Crystal & Symmetry & Case & Functional & Remark & Result \\
\hline
nonpolar orthorhombic Pbcn Hf$_{0.5}$Zr$_{0.5}$O$_{2}$ co-doped with 12.5% Ta on the cation sublattice and 6.25% N on the anion sublattice & - & fully relaxed, single Hf$_{14}$Zr$_{14}$Ta$_{4}$O$_{60}$N$_{4}$ SQS & HSE06 on r2SCAN+rVV10 geometries & not checked against measurements & total energy difference with respect to the polar Pca2_1 polymorph 11.2 meV per formula unit \\
amorphous multicomponent oxide with In, Ga and Zn cations in a mole ratio of 2:1:2 & - & 13 non-hydroxyl O atoms (those within 4 Å of the defect) at interstitial H (charge +1; as a hydroxyl; nearest metals In at 2.6 Å, In at 2.7 Å, Ga at 2.7 Å, In at 2.8 Å and In at 3.0 Å) & r2SCAN & not checked against measurements; a learned potential made the glass; without the cell's charged background, about 0.2 eV higher per unit of positive charge & average initial-state O 1s core-level binding energy shift relative to the same atoms in the defect-free structure 0.13 eV \\
monoclinic HfO$_{2}$ & - & Mg–Ta complex ($\mathrm{Mg_{Hf}}$–$\mathrm{Ta_{Hf}}$), charge 0, spin 1/2, about C1 symmetry, nucleus: Mg with 6 O at 2.01 to 2.25 Å, part of the defect, 2.16 Å from the atom with the most spin & PBEsol on HSE06 geometries & this charge is never the stable one; the isotropic part lacks core polarization & isotropic HFCC of magnesium-25 2.00 MHz; b(²⁵Mg) = (A∥ − a)/2 -0.17 MHz \\
Co-doped zinc-blende ZnO (16.7% of cations replaced) & - & fully relaxed, single Zn$_{40}$Co$_{8}$O$_{48}$ SQS & HSE06 on r2SCAN+rVV10 geometries & this method missed its lab check; an electronic state is unsure; a structure has almost no gap, so the k-mesh may be too coarse & calculated energy band gap (counting any defect levels) 1.91 eV \\
single W impurity in phosphosilicate glass at 1 P : 8 Si & - & charge state +1, averaged over the lowest-energy site in each cell & r2SCAN & the glass is a bond-switching model & QTAIM charge of W 2.71 e; M$_{tot}$ 1 μ_B \\
amorphous In-Ga-Zn oxide (In:Ga:Zn = 3:1:1) & - & Zn atom (bonded to 4 O; 3.23 Å from the defect) at interstitial H (charge +1; as a hydroxyl; nearest metals In at 2.6 Å, In at 2.6 Å, In at 2.6 Å, Ga at 2.7 Å and In at 2.8 Å) & LAK on r2SCAN geometries & such values missed their lab check; a learned potential made the glass; includes a lasting rearrangement of the glass & QCC C_Q for Zn-67 9.7 MHz \\
orthorhombic (Pca2_1) Hf$_{0.5}$Zr$_{0.5}$O$_{2}$(001) ferroelectric capacitor with Ti-terminated TiN(111) electrodes at zero bias & - & 8 cation layers thick, ordered alloy, rock-salt TiN strained to match the film, abrupt interfaces, single domain, polarization referenced to cubic fluorite, 1/2 extra H per outermost cation at the top interface, polarization pointing toward that interface & spin-polarized r2SCAN+rVV10 on geometries relaxed without spin & the same calculation in HSE06 missed its lab check & electron barrier Φ$_{e}$ at the interface with negative bound polarization charge 1.00 eV; φ$_{Bn}$ at the interface where P points from the film into the electrode 1.46 eV; hole SBH at the interface on the tail side of the polarization vector 3.63 eV; Φ$_{p}$ (P pointing toward the interface) 3.17 eV \\
TaP & I41md & free-standing 2.85 nm thick (001) film, 20 atomic layers, unlike faces with the top one Ta-terminated, 300 K, current along the less conductive in-plane <100> axis & RPBE on rescaled r2SCAN geometries & not checked against measurements; functionals differ widely on its moments & ballistic conductance normalised to width 8.67 G₀/nm; ballistic conductance per unit cross-sectional area 0.234 ×10¹⁵ S/m²; bulk-normalized ballistic conductance per area 4.64; relative conductivity σ/σ$_{bulk}$ (constant-τ approximation, same τ for both) 3.26; majority-spin fraction of the ballistic conductance 53 % \\